Simulation summary

| Compound | Space group | Case | Functional | Remark | Result |
|---|---|---|---|---|---|
| ZnO in the P63mc structure containing 5.9×10²⁰ germanium impurities per cubic centimeter on 1.39% of the zinc lattice positions | - | neutral dopants arranged periodically, fixed undoped r2SCAN cell, without spin-orbit interaction | LAK on r2SCAN geometries | not checked against measurements | EF − EC (undoped host with the same number of electrons in jellium) 1.185 eV |
| a-InGaZnO4 (low density, 5.53 g/cc) | - | Zn atom (bonded to 4 O; 3.28 Å from the defect) at an O vacancy (charge 0; the missing O was bonded to 1 Ga and 2 Zn; nearest metals Zn at 1.7 Å, Ga at 1.9 Å, Zn at 2.5 Å, Zn at 3.3 Å and Ga at 3.8 Å) | r2SCAN | such values missed their lab check; a learned potential made the glass; it may ionize in a larger cell | ⁶⁷Zn NQCC (C_Q) 30.0 MHz; EFG asymmetry parameter η 0.60 |
| the reaction CH3CH2O* → CH3CHO* + H* on Rh(111) | - | - | harmonic transition-state theory on rev-vdW-DF2 | this method missed its lab check on barriers | log₁₀ of the forward rate constant kf (s⁻¹) at 200 °C 8.0; log₁₀ of the forward rate constant kf (s⁻¹) at 300 °C 8.8; log₁₀ of the forward rate constant kf (s⁻¹) at 400 °C 9.4; log10 of the backward rate constant in site⁻¹ s⁻¹ at 300 °C and unit coverages 6.7 |
| clean Mo(110) surface versus an a-SiO2 surface with 4.1 OH groups per nm² | - | initial uptake of MoOCl4 after the inhibitor butanal (100 Pa; a full layer wherever it stays), p_precursor = 10 Pa | transition-state theory on r2SCAN+rVV10 (no better than guessing on published processes) | this method missed its lab check on sticking probabilities; first steps on ideal surfaces, not a film's selectivity; one patch of a glass that a learned potential made; the limits are for a further step that takes 1 s or no time; the slab has a lower form; this approach missed its lab check on selectivity; uptake on Mo(110) is rough | lower limit of the common logarithm of the Mo(110)-to-SiO2 uptake-rate ratio at 400 °C -2.7; lower limit of the common logarithm of the Mo(110)-to-SiO2 uptake-rate ratio at 550 °C -4.0; orders of magnitude by which uptake on Mo(110) is faster than on SiO2 at 400 °C, upper limit 1.8; orders of magnitude by which uptake on Mo(110) is faster than on SiO2 at 550 °C, upper limit -2.1 |
| SOCl2 adsorbate on dimerized Si0.5Ge0.5(100), 2×1 reconstruction, every dimer atom carrying exactly one H | - | coverage 0.82 × 10¹⁴ cm⁻², molecular state | ωB97M-V//r2SCAN+rVV10 | not checked against measurements; one random arrangement of the alloy; at best metastable, as a reacted form is lower in r2SCAN+rVV10 | energy of adsorption, negative when adsorption is favorable -0.42 eV |
| amorphous In-Ga-Zn oxide (In:Ga:Zn = 2:1:3) | - | O atom (bonded to 3 In and 1 Zn; to 3 In and 2 Zn without the defect; 3.16 Å from the defect) at an O vacancy (charge 0; the missing O was bonded to 1 In and 2 Zn; nearest metals In at 1.2 Å, Zn at 2.3 Å, Zn at 2.4 Å, In at 3.0 Å and Zn at 3.1 Å) | HSE06 on r2SCAN geometries | such values missed their lab check; a learned potential made the glass; includes a lasting rearrangement of the glass | electric quadrupole coupling constant C_Q of the O-17 nucleus 2.44 MHz |
| one added water molecule (whole or as two hydroxyls) in amorphous In-Ga-Zn oxide (In:Ga:Zn = 4:2:3) | - | at a site beside a void where it rests at charge 0 as two hydroxyls, with O bonded to Zn at 2.12 Å, In at 2.18 Å, In at 2.21 Å, and O bonded to In at 2.19 Å, In at 2.25 Å, In at 2.43 Å | HSE06 | a learned potential made the glass; not checked against measurements, and a related check on crystals missed; one site in one model | reaction energy for dissociation of the molecule into two hydroxyls -0.74 eV |
| amorphous mixed oxide of indium, gallium and zinc in the atomic proportions 10:1:1 | - | Ga atom (bonded to 5 O; to 4 O without the defect; 3.84 Å from the defect) at interstitial H (charge -1; as H on metal; nearest metals In at 1.8 Å, In at 2.1 Å, In at 2.8 Å, In at 2.8 Å and In at 2.8 Å) | LAK on r2SCAN geometries | such values missed their lab check; a learned potential made the glass; usually not the lowest form at this charge | quadrupole interaction constant C_Q of the ⁷¹Ga nucleus -13.2 MHz |
| Si(100)-(2×1) passivated with one H per dimer atom (two per dimer) | - | etch step (*Si)2(*SiH)SiF + HF(g) + H2O(g) → (*Si)2SiF2 + *SiH2 + H2O(g) (HF breaking the Si-Si dimer bond, with H2O as the proton's relay), 1.18 nm² supercell | HSE06-D3(BJ)//r2SCAN+rVV10 | not checked against measurements | joint adsorption energy of both molecules prior to reaction, with negative values for bound states -0.73 eV; reaction energy from the separated reactants to the separated products -1.38 eV; energy of the adsorbed product state with respect to the separated reactants -1.58 eV; energy change on desorption of the gaseous product 0.20 eV |
| gas-phase ligand exchange Pt(CH3)3Cp + AlH3 → PtH(CH3)2Cp + AlH2(CH3) | - | - | transition-state theory with Eckart tunneling on r2SCAN-D4//ωB97X-D3(BJ) | not checked against measurements | log10 of the high-pressure-limit rate constant (cm³ molecule⁻¹ s⁻¹) at 100 °C -18.8; log10 of the high-pressure-limit rate constant (cm³ molecule⁻¹ s⁻¹) at 200 °C -18.0; log10 of the high-pressure-limit rate constant (cm³ molecule⁻¹ s⁻¹) at 300 °C -17.4; log10 of the high-pressure-limit rate constant (cm³ molecule⁻¹ s⁻¹) at 400 °C -16.9 |
| cleavage of the Ga–O bond by H2O2 (O–O bond retained) in water for the Ga(OH)F(H2O)-OGa(OH)2(H2O) cluster model of Ga2O3 | - | plus 3 explicit H2O, etchant conc. 1 M, route beginning with attachment of the incoming group to the metal | PBE0-D3(BJ)/SMD//B3LYP-D4 | this method missed its lab check; includes the metal's uptake of water; the metal may hold too few waters; forms with a further bridge, which can be much lower, were left out | ΔG(separated reactants → reactant complex) at 25 °C -4.5 kJ/mol; Gibbs free energy of the first transition state (Ga-O bond formation) relative to the separated reactants at 25 °C 8.9 kJ/mol; intermediate free energy referenced to the free reactants (bond not yet broken, entering group other than water bonded to the metal, 25 °C) 2.8 kJ/mol; ΔG of TS2 vs. separated reactants (Ga–O cleavage, 25 °C) 41.4 kJ/mol; relative free energy of the product complex (PC) at 25 °C, with the sum of the isolated reactants set to zero 4.2 kJ/mol |
| gas-phase reaction Cu(NEtMe) → Cu(NHMe) + C2H4 | - | - | transition-state theory on ωB97M(2)//PBE0-D3(BJ) | not checked against measurements; the program warned about an electronic state | log10 of the high-pressure-limit rate constant in s⁻¹ at 200 °C -12.7; log10 of the high-pressure-limit rate constant in s⁻¹ at 300 °C -8.2; log10 of the high-pressure-limit rate constant in s⁻¹ at 400 °C -5.0 |
| rupture of the Si–H bond in Si(OH)2F-H on reaction with F⁻ in aqueous medium | - | 3 additional explicit water molecules, 1 M etchant, associative mechanism | LC-ωPBE-D3(BJ)/SMD//B3LYP-D4 | this method missed its lab check | ΔG(separated reactants → reactant complex) at 25 °C 14.7 kJ/mol; Gibbs free energy of the first transition state (Si-F bond formation) relative to the separated reactants at 25 °C 24.2 kJ/mol; ΔG of the first intermediate (adduct) vs. separated reactants at 25 °C 8.0 kJ/mol; ΔG of TS2 vs. separated reactants (Si–H cleavage, 25 °C) 84.9 kJ/mol; Gibbs free energy of the second intermediate (bond cleaved, new group on the central atom) relative to the separated reactants at 25 °C 70.3 kJ/mol; Gibbs free energy change at 25 °C from the separated reactants to the third transition state (2 H transfers) 70.9 kJ/mol |
| aqueous [Cu(NH2OH)2(H2O)]⁺ ion | - | T-shaped, singlet, ligand bound by 2 amine N, protonated at O on N ×2; ligand, in any protonation state: hydroxylamine | ωB97M-V/SMD//B3LYP-D4 with no outer waters | - | Wiberg bond order between copper and the ligand's amine nitrogen 0.26; Cu–OH2 Wiberg bond index 0.04 |
| wurtzite ZnO | P63mc | N on O's site, charge +2, spin 1/2, about Cs symmetry, nucleus: Zn with 4 O at 1.97 to 1.99 Å, 5.01 Å from the atom with the most spin, mean of 2 alike | DD-PBE0 on HSE06 geometries | this charge is never the stable one; the isotropic part lacks core polarization | a_iso(⁶⁷Zn) 1.04 MHz; axial hyperfine parameter b(⁶⁷Zn) (where A∥ = a + 2b) 0.17 MHz |
| neutral Sb atom interacting with a neutral Re atom in vacuum | - | lowest-energy electronic solution found, vs. two non-interacting atoms | scalar-relativistic ωB97M-V | not checked against measurements; lacks spin-orbit coupling, which matters here | two-body interaction energy at 1.1 Å separation 193.2 eV; two-body interaction energy at 1.2 Å separation 126.3 eV; two-body interaction energy at 1.3 Å separation 83.28 eV; two-body interaction energy at 1.4 Å separation 55.56 eV; two-body interaction energy at 1.5 Å separation 36.71 eV; two-body interaction energy at 1.6 Å separation 23.62 eV |
| amorphous Al2O3 with 7.2 OH/nm² | - | reaction [C2H5O]* + Mo(PhEt)2 → [C2H5O]Mo(PhEt)* + PhEt (Mo(PhEt)2 = bis(ethylbenzene)molybdenum) at a full inhibitor layer of ethanol (bound by EtOH + OH* → C2H5O* + H2O; 5.4 per nm²), less one molecule per cell,, surface cell area 1.11 nm² | HSE06-D3(BJ)//r2SCAN+rVV10 | not checked against measurements; one patch of a glass that a learned potential made; the separated products may be too high; the slab has a lower form | reaction energy from the separated reactants to the separated products 1.98 eV |
| Si dangling bond (backed by two Si and one O) with added H near the interface of HfO2/SiO2 on Si(001) | - | distance from interface 1 0.6 Å, within Si, upper (001) face adjoining SiO2 | HSE06 | one site in one model; a lower structure may be missing; this method missed its lab check | reaction energy ΔE for passivation with a reservoir of H2 molecules (Fermi level in the middle of the silicon band gap, negative when exothermic) -1.26 eV |
| the gas-phase dissociative ionization e⁻ + SiPhF3 → SiPhF2⁺ + F + 2 e⁻ | - | - | B2GP-PLYP-D3(BJ)//ωB97X-D3(BJ) | not checked against measurements | thermochemical threshold at 0 K 13.97 eV |
| In2O3 (Ia-3) at a substitutional Sn doping level of 1.9×10²¹/cm³ (6.25% of In positions) | - | periodically repeated neutral dopants, site with 6 O neighbors and point symmetry -3, r2SCAN lattice constants of the pristine host, no SOC | LAK on r2SCAN geometries | the same calculation in HSE06 missed its lab check; another form is close in energy, and other methods may prefer it | theoretical doped-minus-undoped band gap difference using the host-like band edges -0.060 eV |
| reactant complex of the gas-phase reaction HfCp2Cl2 + cyclo[OSiH2OSiH2] → Hf(OSiH2OSiH2Cl)Cp2Cl | - | singlet; second reactant: a molecular model of a siloxane ring of two Si; surface modeled: silica | PW6B95-D3(BJ)//ωB97X-D3(BJ) | not checked against measurements | ΔH_298 with respect to the isolated reactants -58.5 kJ/mol |
| aqueous-phase scission of the silicon–oxygen bond in SiF3-OSi(OSiH3)3 (a molecular model for SiO2) by the HF2⁻ ion | - | 3 additional explicit water molecules, 1 M etchant, associative mechanism | PBE0-D3(BJ)/SMD//B3LYP-D4 | this method missed its lab check; no saddle was found, so a constrained structure stands in for it | Gibbs free energy of the first transition state (Si-F bond formation) relative to the separated reactants at 25 °C 28.1 kJ/mol; ΔG_TS4 relative to the sum of the isolated reactants (Si-O scission, T = 25 °C) -15.5 kJ/mol |
| pristine Ru(0001) | - | reaction Ru(dmbd)(CO)3 → Ru(dmbd)(CO)2* + CO* (Ru(dmbd)(CO)3 = tricarbonyl(2,3-dimethylbutadiene)ruthenium) at a full inhibitor layer of butanal (bound by butanal → C4H7O* + ½ H2; 3.8 per nm²), less one molecule per cell,, in-plane cell area 1.57 nm², pressure of the gas 10 Pa | transition-state theory on optB88-vdW//r2SCAN+rVV10 | not checked against measurements; a higher saddle may lie on the way; an unconfirmed saddle; the inhibitors move aside, over an unknown barrier; the rate leaves out the wait in a deeper state, so may be far too fast; with estimated vibrations | log10 of the back-reaction rate constant in s⁻¹ at 250 °C 11.1; log10 of the reaction probability per surface collision at 250 °C 0.0 |
| H interstitial near the Al2O3/Al0.25Ga0.75N(0001) interface | - | 4.6 Å into the Al0.25Ga0.75N from interface 1, the Ga face, (0001), of Al0.25Ga0.75N against Al2O3, bonded to 1 N at charge +1, bonded to 1 Al + 2 Ga at charge -1, Fermi level at the VBM of Al0.25Ga0.75N, against H2 molecules | HSE06 | one site in one model; not checked against measurements | E_form(q = +1) -0.92 eV |
| Ti_6 cluster adsorbed on a freestanding MoS2 monolayer with a top-side S vacancy concentration of 1/16 | - | lowest-lying isomer found, unreacted with the support | PBEsol | the same calculation in r2SCAN+rVV10 missed its lab check; rests on an intact structure that is metastable against reacting with the surface; the flat form isn't level | formation energy per atom with respect to bulk metal 1.00 eV; cohesive energy per atom of the adsorbed cluster, including its bonding to the surface, vs. free atoms (positive = bound) 4.83 eV |
| the second intermediate in the aqueous cleavage of the Si-O bond of Si(OH)2F-OH by HF2⁻ | - | 3 further explicit waters, etchant at 1 mol/L, associative path; at this point: adduct | ωB97M-V/SMD//B3LYP-D4 | - | bond order (Wiberg) of the Si–O linkage to the departing fragment 0.41; central Si atomic charge (IAO) 1.97 e; IAO atomic charge on the departing O atom -0.73 e |
| reaction Ta(CH3)3Cl2* + AlI2* → Ta(CH3)3Cl* + AlClI2* on the Al-terminated Al3Ta(110) surface | - | - | r2SCAN+rVV10//rev-vdW-DF2 | the same calculation in rev-vdW-DF2 missed its lab check; an adsorbed state has a lower form, perhaps behind a barrier; only an estimate, as no saddle converged | reaction barrier referenced to the separately adsorbed reactants 0.33 eV |
| short-circuited IrAl(110)/HfO2(001)/IrAl(110) capacitor with a ferroelectric Pca2_1 film | - | 8 cation planes thick, CsCl-type IrAl strained to fit the film, abrupt single-domain model, polarization counted from cubic fluorite, at the interface that the polarization points toward | r2SCAN+rVV10 | not checked against measurements | d_int (last cation plane of the film to first plane of the electrode) 2.55 Å; corrugation of the electrode plane nearest the film 0.51 Å; net Bader charge on the half of the electrode adjacent to the interface -0.88 e/nm²; mean O Bader charge (outermost O sites of the film) -1.33 e; Δz_max of the film's O beyond its outermost cations 0.65 Å |
| amorphous HfO2 with 6.7 OH/nm² | - | reaction O-[C3H9Si]* + MoCl5 → O-MoCl4* + [C3H9Si]Cl at a full inhibitor layer of (dimethylamino)trimethylsilane (bound by SiMe3(NMe2) + H* → SiC3H9* + C2H7N; 2.5 per nm²), surface cell area 1.19 nm² | rev-vdW-DF2//r2SCAN+rVV10 | not checked against measurements; one patch of a glass that a learned potential made; other bonds change too | energy of the adsorbed products relative to the separated reactants -1.29 eV; reaction energy from the separated reactants to the separated products -0.82 eV |
| gaseous HfEtCl2 | - | name: dichloro(ethyl)hafnium | ωB97M-V//ωB97X-D3(BJ) | - | ΔE_relax (cation, neutral geometry → rearranged cation geometry) -0.82 eV; anion relaxation energy (E_relaxed − E_neutral geometry) -0.04 eV |
| amorphous mixed oxide of indium, gallium and zinc in the atomic proportions 1:4:1 | - | Ga atom (neighbours O at 1.84, 1.85 and 1.87 Å; H at 1.55 Å; nearest metal Zn at 2.94 Å; 1.55 Å from the defect) at interstitial H (charge -1; as H on metal; nearest metals Ga at 1.5 Å, Zn at 1.7 Å, Ga at 2.9 Å, Ga at 3.3 Å and Ga at 3.4 Å) | r2SCAN | such values missed their lab check; a learned potential made the glass; usually not the lowest form at this charge; the sign means little, as η is near 1 | quadrupole interaction constant C_Q of the ⁷¹Ga nucleus 10.5 MHz; EFG asymmetry parameter η 0.94 |
| O-vacancy defect near the interface of an amorphous SiO2 film on amorphous InGaZnO4 | - | 3.3 Å into the amorphous InGaZnO4 from interface 1, total charge +2, reaction: H in the O vacancy + H on a nearby anion → the vacancy + H2 | HSE06 | one path at one site in one model; not checked against measurements | forward barrier height 1.39 eV; barrier height for the reverse reaction 0.31 eV; reaction energy ΔEr (EFS − EIS) 1.08 eV |